Calculated properties

Task: estimate the DD-PBE0 on HSE06 geometries result for a Ni_C center in diamond (carbon) (charge +1, spin 1/2, about C2v symmetry, nucleus: C with 4 C at 1.47 to 1.55 Å, 2.59 Å from the atom with the most spin, mean of 2 alike).
Answer: carbon-13 contact hyperfine coupling -4.66 MHz, axial component b of the carbon-13 hyperfine tensor (A∥ = a + 2b) 2.31 MHz and spin density integrated over the atom's Voronoi cell 0.013 electrons

Task: estimate the hybrid DFT (HSE06) result for a Ni_Si center in 3C-silicon carbide (3C polytype, charge 0, spin 1, about Cs symmetry, nucleus: C with 3 Si at 1.86 to 1.87 Å and 1 Ni at 1.96 Å, 1.96 Å from the atom with the most spin, mean of 2 alike).
Answer: carbon-13 contact hyperfine coupling 27.2 MHz, axial component b of the carbon-13 hyperfine tensor (A∥ = a + 2b) 10.2 MHz, spin density integrated over the atom's Voronoi cell 0.219 electrons, net s-electron spin within the atom's projector augmented-wave sphere 0.011 electrons and local p-channel spin population (PAW-sphere projection) 0.110 electrons